Simulation summary

TiN(111), with a full layer of O in the places of the next N, and H on one O in three, N atom (in C11H24HfN3, which has no bond to the surface; bonded to 2 C and Hf; one of 2 alike) of reacted HfCp(NMe2)3 (turned into C11H24HfN3 (with H from the slab, with no bond to the surface)), coverage 0.62 per nm² | RPBE ΔSCF on r2SCAN+rVV10 geometries (remark: its lab check passed, but had no case like this; an idealized termination; other products may be lower; the hole is probably overscreened in this small cell; a charge-transfer final state, so the main line may lie higher) | BE(N 1s) relative to the Fermi edge with single-line experimental calibration: 399.69 eV | nitrogen 1s core-electron binding energy shift (ΔCEBE) from the same level in the substrate: 2.47 eV
cyclo[CH(SiI)CHCHCHCH] adsorbed on Si-terminated Mo5Si3(110) | r2SCAN+rVV10//rev-vdW-DF2 (remark: the same calculation in rev-vdW-DF2 missed its lab check; a bond is so stretched that an adsorbate may be little more than its pieces) | E_f (vs. HI(g), SiH4(g), CH4(g), H2(g)): 3.77 eV
hydroxylated bixbyite Y2O3(111) with 3.1×10¹⁴ cm⁻² bridging OH groups, reaction O-H* + O-Y(C5H5)2* → (O)2Y(C5H5)* + CpH (later ligand exchange; following O-H* + YCp3 → O-Y(C5H5)2* + CpH; the grafted Y is bonded to one O and one OH of the surface), 1.94 nm² surface cell | HSE06-D3(BJ)//r2SCAN+rVV10 (remark: r2SCAN+rVV10 missed its lab check on barriers) | barrier height: 1.92 eV | barrier for the back reaction of the adsorbed products: 0.17 eV
h-boron nitride in P6_3/mmc, hexagonal, antisite boron on the nitrogen sublattice, spin state with total moment 1 μB for defect charge +1 and 0 μB for defect charge 0 | HISS (remark: such values missed their lab check) | reorganisation energy λ for q = +1, starting at the q = 0 equilibrium geometry: 0.69 eV | reorganisation energy λ for q = 0, starting at the q = +1 equilibrium geometry: 1.77 eV
thermal ALD of CuAl2 on Al/Cu-terminated θ-CuAl2(101) from Cu(hfac)(cod), then AlCl3, then H2, doses: 10 Pa for 2 s then 100 Pa for 10 s then 100 Pa for 10 s, with 5 s purges, cod: 1,5-cyclooctadiene, hfac: hexafluoroacetylacetonate | a mean-field microkinetic model on r2SCAN+rVV10//rev-vdW-DF2 (worse than guessing on published processes) (remark: this model missed its lab check; the precursor already loosens a ligand as it lands; the model has no sink for the precursor's carbon, so any that stays limits growth; saturation is unsure, as dense layers rebuild the surface; no growth of CuAl2, with solid AlF3 favoured; that may be false, as this functional puts deposition too far uphill) | net growth per cycle of aluminum at a deposition temperature of 100 °C: 0.00 atoms/nm² | net growth per cycle of copper at a deposition temperature of 100 °C: 0.00 atoms/nm²
Mg substituting for Ru at the coincidence interface of RuAl(110) with O-terminated α-quartz SiO2(0001), one solute atom per 1.26 nm², matched at 10:6 surface cells, rotated by 0°, SiO2 strained by 1.1% and -1% | PBEsol (remark: the same calculation in r2SCAN missed its lab check; an idealized interface, with no sites tried inside the SiO2; the partner has distorted; the interface was relaxed in a higher electronic state; the conductor would break within itself first; the fracture surfaces are metastable; the bare oxygen-rich face may have a lower form) | Rice-Wang change in cleavage work per impurity atom (negative when embrittling), impurity left on the RuAl side of the cleaved interface: 1.92 eV
one fluorine atom adsorbed on a 1T-phase PtSe2 monolayer | transition-state theory on r2SCAN+rVV10 (remark: this method missed its lab check on barriers; may depend on the cell and k-mesh) | site-to-site jump frequency per path along the easiest direction at 25 °C: 2.8e+06 s⁻¹ | site-to-site jump frequency per path along the easiest direction at 100 °C: 5.2e+07 s⁻¹ | site-to-site jump frequency per path along the easiest direction at 250 °C: 1.5e+09 s⁻¹ | site-to-site jump frequency per path along the easiest direction at 400 °C: 9.5e+09 s⁻¹
bare Cu(111) surface, band of the symmetric Cu-C stretch of C bonded to three Cu and O (mixed with the motion of the slab's own bonds; skeletal bend at Cu bonded to C and 9 Cu; one mode per cell) at the reacting site after the step Mo(CO)6 → Mo(CO)5* + CO*, cell area 0.9 nm² | rev-vdW-DF2 (remark: such values missed their lab check in r2SCAN+rVV10; the product may have lower forms) | band position (harmonic approximation): 322 1/cm
amorphous-phase In2O3, O atom (bonded to 3 In; 2.98 Å from the defect) at an O vacancy (charge +2; the missing O was bonded to 3 In; nearest metals In at 2.1 Å, In at 2.2 Å, In at 2.5 Å, In at 3.4 Å and In at 3.8 Å) | LAK on r2SCAN geometries (remark: such values missed their lab check; a learned potential made the glass) | C_Q(¹⁷O): 5.00 MHz
HI/Al-terminated RuAl(100) with an I precoverage of 5.6 nm⁻², surface cell area 1.07 nm² | optB88-vdW//rev-vdW-DF2 (remark: the same calculation in rev-vdW-DF2 missed its lab check on clean surfaces; an adsorbed state may be short-lived) | chemisorption or physisorption energy (negative if bound): -0.55 eV
amorphous Ga-Zn oxide (Ga:Zn = 1:1), O atom (neighbours Ga at 1.87 Å (which has 4 O), Ga at 1.89 Å (4 O), Ga at 1.91 Å (3 O); 2.98 Å from the defect) at an O vacancy (charge 0; the missing O was bonded to 1 Ga and 2 Zn; nearest metals Ga at 1.4 Å, Zn at 1.5 Å, Zn at 1.8 Å, Ga at 3.3 Å and Ga at 3.4 Å), 1 eV broadening, energy scale calibrated to ZnO's measured peak | r2SCAN with a full core hole (remark: not checked against measurements; a learned potential made the glass) | absorption cross-section at the only O K-edge peak: 1.40 Mb
RuCp2 adsorbed on β-Si3N4(10-10) with 4.5 NH2 and 4.5 NH per nm², coverage 0.76 per nm², intact | r2SCAN+rVV10 | Bader charge on the adsorbate (net, positive for electron loss): -0.02 e | adsorption-induced vacuum level shift: -0.04 eV
ZrO2 on Al2O3 (both amorphous), O atom (bonded to 3 Zr at 2.01 to 2.19 Å; 2.5 Å from the defect's centre; 0.7 Å into the amorphous ZrO2 from the interface) at an O vacancy (charge 0; 1.9 Å into the amorphous ZrO2 from the interface) in a stack | r2SCAN ΔSCF on HSE06 geometries (remark: atoms' shifts narrowly missed their lab check; one small model of the interface) | ΔBE (O 1s, same atom, with defect minus without): 0.02 eV
inward hopping of S atoms at the stepped (211) facet of Rh, 1.4 × 10¹⁴ S atoms/cm², from the preferred adsorption site to the preferred site up to 2.15 Å below the surface | rev-vdW-DF2 + harmonic transition-state theory (remark: not checked against measurements; rough, as the saddle is mainly a motion of other atoms; the saddle leads to a state with a displaced host atom) | base-10 logarithm of the rate constant in s⁻¹ at 200 °C: -18.6 | base-10 logarithm of the rate constant in s⁻¹ at 300 °C: -13.2 | base-10 logarithm of the rate constant in s⁻¹ at 400 °C: -9.4
OH-terminated α-cristobalite SiO2(101) bearing 4.9 single Si–OH groups per square nanometer, C atom (in C5H12CuNO; bonded to 3 H and N; 1.3 Å above the adsorbate-free surface's top heavy atom) of the adsorbed product of the step O-H* + Cu(dmap)2 → O-Cu(dmap)* + Hdmap (dmap = 1-dimethylamino-2-propoxo), adsorbed at a surface density of 0.61 × 10¹⁴ per cm² | HSE06 ΔSCF on r2SCAN+rVV10 geometries (remark: not checked against measurements; the product may have lower forms) | carbon 1s core-electron binding energy shift (ΔCEBE) from C bonded to 4 H in gaseous CH4: 0.89 eV
reactant complex of the gas-phase protolysis ScCp2Cl + CH3OH → Sc(CH3O)Cp2 + HCl, singlet state | ωB97X-D3(BJ) | r_Sc–Cl (bond cleaved in the reaction): 2.45 Å | Sc-Cl Mayer bond order (bond broken by the reaction): 0.88 | r_H–O (bond cleaved in the reaction): 0.97 Å | H-O Mayer bond order (bond broken by the reaction): 0.89 | distance between the Sc and O atoms that become bonded in the reaction: 2.28 Å | Mayer bond order for the scandium–oxygen bond established in the course of the reaction: 0.33
amorphous Al2O3 capacitor with TiN(001) electrodes and 5.2 excess O atoms per nm², O atom (bonded to 3 Al at 1.87 to 1.93 Å and 1 Ti at 2.20 Å; bonded to the added Al; 2.1 Å into the amorphous Al2O3 from the electrode's outer plane) at Al on N's site (2.1 Å into the amorphous Al2O3 from the electrode's outer plane) in a stack | r2SCAN ΔSCF (remark: atoms' shifts narrowly missed their lab check; one small model of the interface; the stack has a lower, rebuilt form; includes a wider rearrangement of the stack; atoms move off their sites; the shift's zero is unsure by a few tenths of an eV) | O 1s CLS vs. the mean BE 3–5.5 Å from the metal in defect-free a-Al2O3: 1.22 eV
the gas-phase protolysis SnH3(CH3) + H2 → SnH4 + CH4 | ωB97X-D3(BJ) | length of the new hydrogen–carbon bond in the second reaction product: 1.10 Å | MBO(H–C) for the new bond in the second product: 1.00
gaseous Re(CH3O)F5 | ωB97X-D3(BJ) | μ_tot: 4.99 D
gas-phase reaction W(CH3)4(NH2)2 + NH3 → W(CH3)3(NH2)3 + CH4 | PBE0-D3(BJ)//ωB97X-D3(BJ) (remark: the same calculation in ωB97M-V missed its lab check on activation energies) | 298 K activation enthalpy for the singlet channel measured from the separated-reactant asymptote: 54.6 kJ/mol
hexagonal molybdenum(IV) telluride, barium at the molybdenum position | DD-RSH-CAM (remark: this charge state isn't settled) | distance between Ba and its nearest neighbor Te in the 0 charge state: 3.10 Å | off-centre displacement of the Ba atom at charge 0: 0.11 Å | distance between Ba and its nearest neighbor Te in the -1 charge state: 3.09 Å | off-centre displacement of the Ba atom at charge -1: 0.10 Å | distance between Ba and its nearest neighbor Te in the -2 charge state: 3.09 Å | off-centre displacement of the Ba atom at charge -2: 0.06 Å
bare (10-10) face of hexagonal wurtzite ZnO, ligand transfer O* + SiF4 → O-SiF3* + F*, which hands F to a top Zn atom (originally bonded to 3 O), 1.34 nm² surface cell | r2SCAN+rVV10 (remark: not checked against measurements; a higher saddle may lie on the way; the saddle covers only a later part of the step) | E_a from the adsorbed state: 0.48 eV | transition-state energy relative to the separated reactants: -1.43 eV
Ge4SeS3 in P-1, triclinic, chromium at the germanium position, ordered alloy, Wyckoff position 2i with 2 S and 1 Se neighbors at an average distance of 2.48 Å | r2SCAN+rVV10 with HSE06 band edges (remark: such peaks were too low in GaN; this method missed its lab check on levels) | emission maximum assuming radiative hole capture by a center of charge -1: 0.97 eV
bond scission in cyclo[CH(SiI2)CHCHCHCH]* giving (Cp)* and SiI2* on the Si-terminated (210) facet of HfSi (cell edges b < c < a) | RPBE//rev-vdW-DF2 (remark: not checked against measurements) | energy change of the surface reaction, each species adsorbed on its own: -0.52 eV
Ge4Se3S in P-1, triclinic, lithium interstitial, ordered alloy, at the chemical-potential limit that minimizes the defect formation energy, μ_Li = -2.18 eV referenced to the element | r2SCAN+rVV10 with HSE06 band edges (remark: a lower state may be missing; not checked against measurements) | formation energy E_f of the defect with charge +1 for a Fermi level at the top of the valence band: 0.66 eV | formation energy ΔE_f with the Fermi level at the center of the bandgap: 1.39 eV
corundum (aluminium oxide), mercury at the aluminum position, spin state with total moment 2 μB for defect charge +1 and 1 μB for defect charge 0 | HSE06 | configuration-coordinate difference ΔQ between the q = +1 and q = 0 equilibrium geometries: 2.07 amu^½ Å | maximum atomic displacement between charge states +1 and 0: 0.12 Å
bare GaN(10-10), ordered monolayer of the carboxylic acid C12H24O2 (R-COOH → RCOO* + H*, R = undecyl, H* on a surface anion), 4.06 molecules per nm², 2 per cell | rev-vdW-DF2 (remark: this kind of calculation missed its lab check; such tilts were far too large) | average tail tilt angle from the surface normal: 42 degrees
rutile GeO2 (P42/mnm) with Zr/(Zr+Ge) = 2.08% (7.5×10²⁰ cm⁻³), periodic dopants in the neutral charge state, lattice vectors of the r2SCAN-relaxed undoped host, spin-orbit effects omitted | TASK on r2SCAN geometries (remark: not checked against measurements) | conduction electron group velocity as a fraction of the undoped band's at the filling level for one electron per dopant atom, corrected for folding by the dopant superlattice: 0.98 | spectral weight of the unfolded conduction band at the level corresponding to one electron per dopant: 96 % | Zr contribution to the conduction band at the energy reached by filling it with one electron per dopant: 0.4 % | projected weight of the undoped conduction band on the atom to be replaced, at the level one electron per dopant would reach: 1.2 %
transition state of the gas-phase ligand exchange SiH2I2 + Si(CH3)3(N(CH3)2) → SiH2IN(CH3)2 + SiI(CH3)3, on the singlet potential energy surface | ωB97X-D3(BJ) | imaginary frequency ν‡ (absolute value): 112 1/cm | Hirshfeld group charge Q of the atoms originating from the first reactant: -0.20 e
4H-SiC with SiO2 films on its polar faces, C atom (bonded to 3 C at 1.50 to 1.52 Å; 0.5 Å from the defect's centre; 6.6 Å into the 4H-SiC from the interface at the C face (000-1) of 4H-SiC) at a Si vacancy (charge +2; 6.4 Å into the 4H-SiC from the interface at the C face (000-1) of 4H-SiC) in a stack | HSE06 (remark: one small model of the interface; atoms move off their sites) | ground-state intrinsic atomic orbital charge q_IAO of C: 0.18 e
Ru(CO)5 adsorbed on Ru(0001) precovered with 5.0 O per nm², 1.59 nm² cell | rev-vdW-DF2 (remark: a ligand is bound by another atom than usual; an adsorbed state may be short-lived) | Bader charge on the adsorbate (net): -1.18 e | adsorption-induced work function change: 0.22 eV | highest harmonic wavenumber of the adsorbate: 2028 1/cm
Si(100)-(2×1), with one H on each dimer atom, etch step Br2(g) → Br (held as an anion, near the surface but with no covalent bond to it) + Br (on a further Si and a further Si), with the surface's Si-Si parted (the first reaction of Br2 near the Si-Si back bond of (*Si)2(*SiH)SiBr), 1.18 nm² cell | HSE06-D3(BJ)//r2SCAN+rVV10 (remark: r2SCAN+rVV10 missed its lab check on barriers; another bond may react more easily) | E_a (from the adsorbed state): 0.49 eV | transition-state energy relative to the separated reactants: 0.05 eV | back-reaction barrier: 0.10 eV | effective activation energy E_a,eff (greatest rise from any state to any later state): 0.49 eV